Simulation summary

Compound & Symmetry & Functional & Result \\
\hline
Fe5Co3 & Cmmm & r²SCAN & log moment slope with log volume 0.39; hydrostatic bulk modulus 202 GPa \\
NaAgPb2Br6 & R3 & r²SCAN shifted to the HSE06 gap + spin-orbit coupling & refractive index at 589 nm (across c) 2.28; refractive index at 589 nm (along c) 2.24 \\
Ag3Se2 & C2/m & r²SCAN & formation energy -0.07 eV per atom \\
LiEu3SiO4Cl3 & Pmna & r²SCAN shifted to the HSE06 gap & refractive index at 589 nm (along a) 1.83; refractive index at 589 nm (along b) 1.85; refractive index at 589 nm (along c) 1.86 \\
KLiTiTe3 & P21/m & r²SCAN+rVV10 & hole mass (along b) 0.088 m_e; hole mass (at 3° from a) 8.0 m_e; hole mass (at 3° from the normal to the ab plane) 9.1 m_e \\
Ni5Ga3Ge2 & Cmcm & r²SCAN & mean Bader charge (Ni) -0.26 e; mean Bader charge (Ga) 0.37 e; mean Bader charge (Ge) 0.11 e \\
Ru4AlGe3 & P4/mmm & r²SCAN & interband ε2 (3 eV) 16; interband ε2 (5 eV) 7.3 \\
Ce2Sm2C2I2Br3 & C2/m & r²SCAN+rVV10 & resistivity times mean free path along worst axis 681 ×10⁻¹⁶ Ω m²; spin polarisation of current -7 % \\
Na3AsS3 & P213 & r²SCAN & elastic constant (C11) 42.2 GPa; elastic constant (C12) 16.7 GPa; elastic constant (C44) 15.0 GPa \\
Y2Rh4IrB4 & Fmmm & r²SCAN & elastic constant (C11) 404 GPa; elastic constant (C12) 118 GPa; elastic constant (C13) 111 GPa; elastic constant (C22) 324 GPa; elastic constant (C23) 160 GPa; elastic constant (C33) 384 GPa \\
Y3CmS6 & P21/m & r²SCAN & electrons per atom (filled shells, Y 4d) 1.7; electrons per atom (filled shells, Cm 6d) 1.8; electrons per atom (filled shells, Cm 5f) 7.1; band centre from the valence band top (filled shells, Cm 5f) -2.72 eV; electrons per atom (filled shells, S 3p) 4.7; band centre from the valence band top (filled shells, S 3p) -2.17 eV \\
YbAu & Pm-3m & r²SCAN & states at the Fermi level per eV per atom of its element (Yb 5d) 0.66; states at the Fermi level per eV per atom of its element (Yb 4f) 0.94; states at the Fermi level per eV per atom of its element (Au 5d) 0.063 \\
La3Bi7 & Cmmm & r²SCAN+rVV10 & permittivity at 633 nm (ε1) -4.9; permittivity at 633 nm (ε2) 22 \\
VTe2 & C2/m & r²SCAN+rVV10 & bulk modulus 37 GPa \\
K2PaPuO6 & P4/mmm & r²SCAN+U & magnetic moment 0.00 μB per atom \\
InCl3 & C2/m & r²SCAN+rVV10 shifted to the HSE06 gap & refractive index at long wavelengths 1.82; electronic permittivity 3.33; refractive index at 589 nm 1.86; birefringence at long wavelengths 0.022; birefringence at 589 nm 0.024; Abbe number 35 \\